Simulation summary

PtSeTe [No. 156], Cr atom occupying a Pt lattice site, substitution level 1/9; rev-vdW-DF2; lattice constant a 3.916 Å; lattice constant c 5.128 Å; mean distance from the doped site to its 6 nearest neighbours 2.597 Å; change in volume per atom 0.211 %
Zr$_{2}$InC [No. 194], at a (0001) biaxial strain of -3%, indices referred to the ordered structure's axes; PBEsol; lattice constant a 3.225 Å; lattice constant c 15.19 Å [experiment: unstrained Zr2InC (MAX phase, P63/mmc): a = 3.34, c = 14.91 Å]